Simulation summary

compound; space group; case; method; remark; result; observed
LaAlI6; P-1; -; r²SCAN+U ΔSCF, scaled to measurement; -; estimated energy of the first Ce³⁺ 4f–5d absorption band 3.19 eV; -
PaCoSn; F-43m; -; r2SCAN meta-GGA; -; "G 57 GPa; Young modulus 150 GPa"; -
YNb3O6; P-62m; -; r2SCAN meta-GGA; -; "density 6.02 g/cm^3; energy above the lowest-energy combination of other phases -26 meV/atom; crystal binding energy relative to isolated atoms 7.04 eV per atom"; -
Mo12FeSi3 (001) surface; Pmmm; -; RPBE; -; E_ad of O using RPBE -1.02 eV; -
Ba2LaSc2O6; I4/mmm; -; r2SCAN meta-GGA; the magnetic order is undecided; total magnetic moment per atom 0.06 Bohr magnetons per atom; -
Ac2Mg2O5; Ima2; -; r²SCAN+U; -; "G 64 GPa; Young modulus 164 GPa"; -
BaZn(PO4)F; P2_1/c; -; r2SCAN meta-GGA; -; electronic contribution to the dielectric constant from r2SCAN 2.66; -
Be2C; Fm-3m; -; derived from a search for surface states (r²SCAN); -; surface band gap as a percentage of the bulk gap at the semi-local level 100 %; -
Zr7N9; C2/m; isolated O solute atom; r2SCAN meta-GGA; -; "solution energy of O on the N site -3.97 eV; ΔH_sol(O on N site) at saturation 0.21 eV; change in supercell volume on replacing one nitrogen atom with oxygen -0.5 Å³"; -
NbFe2Ni8Ga5; P4/mmm; -; r2SCAN meta-GGA; -; "density 8.75 g/cm^3; energy above the lowest-energy combination of other phases 62 meV/atom; crystal binding energy relative to isolated atoms 4.47 eV per atom; electronic DOS g(E_F) 0.53 per eV per atom"; -
Li2MgSnSe4; I-4; -; the study of doping limits (r²SCAN+rVV10, against HSE06's band edges); -; "lowest Fermi level attainable by p-type doping, referenced to the VBM 0.87 eV; n-type doping limit (E_CBM − E_F) 0.80 eV; minimum of the electron and hole doping limits 0.80 eV"; -
Ba3LaZr4Sb4; P4/nmm; -; r2SCAN meta-GGA; -; B_0 21 GPa; -
Ba11As4Se5; C2; -; r2SCAN meta-GGA; -; "density 5.03 g/cm^3; energy above the lowest-energy combination of other phases 45 meV/atom; crystal binding energy relative to isolated atoms 4.15 eV per atom"; -
ThTe4 (110) surface; P4/nbm; -; r²SCAN+rVV10; -; surface energy σ 0.30 J m-2; -
Ac5RuS4 (001) surface; I4/m; -; r2SCAN meta-GGA; on (001), next to Ac and Ru; "DFT-r2SCAN reaction barrier for N2 dissociation from the adsorbed molecular precursor 1.25 eV; energy of the N2 dissociation transition state with the r2SCAN functional -0.29 eV; adsorption energy ΔE_ads of N2 dissociated into neighboring fragments, calculated with r2SCAN -1.83 eV"; -
Ca14Ti13H2O39; Pm; -; r2SCAN meta-GGA; -; B_0 141 GPa; -
Li2TiN2; Pmma; -; HSE06 hybrid DFT; -; calculated energy band gap 2.45 eV; -
Tl2ZrS3; P2_1/m; -; r²SCAN+rVV10; -; total magnetic moment per atom 0.00 Bohr magnetons per atom; -
ZnV7O17; P-1; -; r²SCAN+U; -; "density 3.24 g/cm^3; energy above the lowest-energy combination of other phases 16 meV/atom"; -
SiSe2; I4_1/acd; -; r2SCAN meta-GGA; -; "density 3.69 g/cm^3; crystal binding energy relative to isolated atoms 3.75 eV per atom"; "SiSe2 (Ibam): density = 3.65 g/cm³; SiSe2 (phase not stated): cohesive energy = 3.61 eV per atom (heats of formation)"
Ga7AlSb8; F-43m; (110) surface; r2SCAN meta-GGA; -; E_ad (intact CH4, r2SCAN) -0.08 eV; -
Tm3Rh4Ge13 (100) surface; Pm-3n; -; r2SCAN meta-GGA; -; surface energy σ 1.08 J m-2; -
Y5SiTe4; C2/m; -; r²SCAN+rVV10; -; "G 38 GPa; Young modulus 95 GPa"; -
InSiSe3; P-31m; -; HSE06+D3; -; "calculated lowest direct bandgap 2.23 eV; calculated band gap in the presence of spin-orbit coupling 1.62 eV; density 5.34 g/cm^3; energy above the lowest-energy combination of other phases -58 meV/atom"; -